Calculated properties

crystal  case  method  remark  Mo 3d5/2 binding energy (referenced to the Fermi level, calibrated to one measured line) [eV]  Mo 3d5/2 relative binding energy (substrate line set to zero) [eV]
adsorbate-free Mo(110)  surface Mo atom (bonded to 10 Mo, and to S of the adsorbate; 0.1 Å above the adsorbate-free surface's top heavy atom; one of 2 alike) beside intact adsorbed HexSH, coverage = 0.89/nm2  RPBE ΔSCF on r2SCAN+rVV10 geometries  its lab check passed, but had no case like this; at best metastable, as a reacted form is lower  227.70  -0.19